DFT results

initially bare HfO₂(1̄11) (monoclinic phase) + 6.9 HF/nm² adsorbed, removal of one surface atom as H2O(g), simulation cell with a 1.31 nm² cross-section parallel to the surface / rev-vdW-DF2//r²SCAN+rVV10 (remark: not checked against measurements; a rebuilt layer, which a real surface needn't reach; an upper bound) / energy of removal at the most favourable site found, using surface ligands where any are needed: 1.37 eV
restructured a-Al₂O₃ with F after substituting 2 F for each of 2.7 O atoms per nm², removal of one surface atom as AlF3(g), simulation cell with a 1.11 nm² cross-section parallel to the surface / rev-vdW-DF2//r²SCAN+rVV10 (remark: not checked against measurements; an upper bound; one patch of a glass that a learned potential made) / energy of removal at the most favourable site found, using surface ligands where any are needed: 2.49 eV